Computed values

Compound	Space group	Theory	Calculated lowest direct band-to-band transition energy minus band gap in DD-RSH-CAM [eV]
Cu3ScSe3	No. 148	DD-RSH-CAM with spin-orbit coupling	0.22
Pb3TiO5	No. 4	DD-RSH-CAM with spin-orbit coupling	0.29
MgGeAs2	I-42d	DD-RSH-CAM with spin-orbit coupling	0.00
ferroelectric LiTaO3	R3c	DD-RSH-CAM with spin-orbit coupling	0.02
Sr5Nb4O15	P-3m1	DD-RSH-CAM with spin-orbit coupling	0.04
SrPb3S4	No. 166	DD-RSH-CAM with spin-orbit coupling	0.00
MgGa2SnN4	No. 121	DD-RSH-CAM with spin-orbit coupling	0.00
CaBiO3	No. 14	DD-RSH-CAM with spin-orbit coupling	0.76
Al5O6(BO3)	No. 36	DD-RSH-CAM	0.00
Cs2GeSe3	No. 12	DD-RSH-CAM with spin-orbit coupling	0.10
Ca3InN3	No. 176	DD-RSH-CAM with spin-orbit coupling	0.34
InTe	No. 160	DD-RSH-CAM with spin-orbit coupling	0.19